Within HSE06, orthorhombic Cs₂LaF₅ (Pnma, no. 62) (remark: with a line 93% as strong at 283 cm⁻¹) is found to have a HSE06-calculated position of the strongest infrared absorption line of 298 cm⁻¹.
Within HSE06, BiGaO3 (Pc) (remark: with a line 80% as strong at 433 cm⁻¹) is found to have a HSE06-calculated position of the strongest infrared absorption line of 288 cm⁻¹.